Simulation summary

Q: What does RPA@r2SCAN give for TaNb3Ru4 (Imm2)?
A: The alloy formation enthalpy from the Cmmm parent compounds TaRu and NbRu is -7.060 meV per atom.